Calculated properties

compound, space group, system, theory, result
Al2NSn, "P63/mmc, #194", in the unit cell of Sc2SnN, HSE, density of states within about 0.2 eV of the Fermi level 0.374 states/eV per atom
BaHIO, "P63mc, #186", -, r²SCAN, bulk modulus 27 GPa
ReCl6, P-31m, +1% biaxial strain in the (0001) plane, LDA, calculated band gap 0.00 eV
Al2SeTeZr2, "P4mm, #99", "biaxial ε∥ = +2%, (110) plane", r²SCAN, reflectance at 589 nm 56.85 %; extinction coefficient at 589 nm 3.357; refractive index at 193 nm 1.481; extinction coefficient at 193 nm 2.333
Bi2Ca3MgN2Zn2, "Pm, #6", -, GGA-PBEsol, density of states within about 0.2 eV of the Fermi level 0.183 states/eV per atom
PdAuAg2Sn6, P2, -, GGA-PBEsol, volume 22.6 Å³/atom
CoFe5, "Amm2, #38", uniaxial strain ε = +2.4% along [100], LDA, density of states within about 0.2 eV of the Fermi level 1.359 states/eV per atom; spin polarisation near the Fermi level 1.41 %; largest spin moment on one atom 0.225 μB
BaBiHgNa, "F-43m, #216", "biaxial ε∥ = +1.5%, (111) plane", r²SCAN, "energy relative to the unstrained cell 1.500 meV/atom; mean in-plane stress, positive in tension 0.568 GPa"
FeGe2YZr, "C2/m, #12", -, r2SCAN+rVV10, density of states within about 0.2 eV of the Fermi level 0.625 states/eV per atom
N3NbTaV, "P3m1, #156", -, r²SCAN, lattice constant a 2.891 Å; lattice constant c 8.406 Å; density 10.01 g/cm³; mean distance to the nearest neighbour 2.162 Å; shortest distance from N to its first shell of neighbours 2.112 Å; longest distance from N to its first shell of neighbours 2.219 Å
At2Cd, "R-3m, #166", -, LDA, calculated smallest direct gap 1.267 eV
CaZrNb2O8, I-4m2, -, r²SCAN, volume 13.9 Å³/atom